First-principles data

According to VASP (PBE), 10 µm of 3C-BN, doped to 1e16 cm⁻³ (remark: an upper limit) has a log10 of the tunnelling current at breakdown of -20 A/cm².

According to VASP (mBJ), 0.95 µm of GaP, doped to 1e15 cm⁻³ (remark: an upper limit) has a log10 of the tunnelling current at breakdown of -20 A/cm².

According to VASP (PBE), 10 µm of 3C-C, doped to 1e16 cm⁻³ (remark: an upper limit) has a log10 of the tunnelling current at breakdown of -20 A/cm².